Calculated properties

- MoP2 (space group No. 36): DFT-r2SCAN u_rms(Mo) along a at 298 K 0.046 Å, rms vibrational amplitude of Mo in the b direction at 298 K 0.047 Å, square root of the c-axis mean-square displacement (MSD) of Mo at 298 K 0.048 Å, u_rms(P) along a at 298 K 0.065 Å, rms vibrational amplitude of P in the b direction at 298 K 0.057 Å, square root of the c-axis mean-square displacement (MSD) of P at 298 K 0.058 Å